With vdW-DF-cx, we obtain for orthorhombic PdRuGeSi (Pmn21, no. 31) (remark: doubtful: it includes the strain energy of another functional's geometry) an energy of formation of -0.4 eV/atom.
Calculations on orthorhombic tantalum pentoxide (Pmmn, no. 59) with DFT-PBE yield an energy of formation of -2.9 eV/atom. In the lab, Ta2O5 (phase not stated) shows a formation enthalpy of -489 kcal/mol (298 K).
Calculations on trigonal Mo3Ti3C4Si2 (P3m1, no. 156) with DFT-PBEsol yield an energy of formation of -0.5 eV/atom.
Calculations on orthorhombic gold yttrium hydride (AuYH4) (Cmmm, no. 65) with DFT-PBE (remark: doubtful: it includes the strain energy of another functional's geometry) yield an energy of formation of -0.2 eV/atom.